DFT results

crystal  symmetry  system  functional  result
diamond cubic Si  -  substitutional aluminum atom next to a carbon interstitial, charge -1, Cs symmetry, local vibrational mode: the 2nd highest of 3  r2SCAN meta-GGA  harmonic frequency ω 794 cm-1; harmonic vibrational frequency (64-site supercell, single k-point) 770 cm-1; harmonic LVM frequency (defect carbon as ¹³C instead of ¹²C) 772 cm-1; harmonic frequency with one ²⁸Si atom 1.75 Å from the defect's C replaced by ³⁰Si 789 cm-1
alpha-quartz SiO2  #154  phosphorus-on-silicon substitution next to a hydrogen interstitial, charge 0, C1 symmetry, local vibrational mode: the 2nd highest of 6, a bend or wag of H across its bond to P  r2SCAN meta-GGA  harmonic frequency ω 1438 cm-1; ω_harm (¹⁶O→¹⁸O, one O at 1.60 Å from defect P) 1434 cm-1